First-principles data

ordered PbS₀.₂₅Se₀.₇₅ in P4/mmm | DFT (LDA) | mean atomic volume: 26.8 A^3/atom